Computed values

a-HfO2 (6.7 OH/nm²), reaction [C3H3N2]H* + Hf(NMe2)4 → [C3H3N2]Hf(NMe2)3* + HNMe2 (Hf(NMe2)4 = tetrakis(dimethylamido)hafnium) at a full inhibitor layer of imidazole (bound by imidazole + OH* → C3H3N2* + H2O; 3.3 per nm²), 10 Pa gas pressure, 1.19 nm² cell
functional: transition-state theory on r2SCAN+rVV10
remark: not checked against measurements; one patch of a glass that a learned potential made; with estimated vibrations
log10 of the forward prefactor in s⁻¹ at 250 °C, with the adsorbed state as the initial state: 13.3